First-principles data

crystal & case & method & remark & result \\
\hline
α-BeO & vacancy-assisted diffusion of substitutional Li on Be sites, path: the lowest for long-range travel within one plane, charge -3 & HSE06 & the pair may not be bound; a rival form or path lies close; not checked against measurements & migration volume (positive if pressure raises the barrier) -0.6 Å³; slope of the migration barrier with tensile biaxial strain in the (001) plane -3 meV/%; slope of the migration barrier with tensile strain under uniaxial stress along [100] (minimum over orientations) -59 meV/%; slope of the migration barrier with tensile strain under uniaxial stress along [100] (maximum over orientations) 61 meV/% \\
tetragonal (P42/nmc) ZrO2 with Ga on 6.25% of the cation sites and compensating vacancies on 1.56% of the O sites & clamped to the polar phase's (111) plane at +1% biaxial strain, in its own lowest orientation, one quasi-random Zr30Ga2O63 cell & r2SCAN+rVV10 & this method missed its lab check & energy relative to the polar Pca21 film 0.2 meV per formula unit \\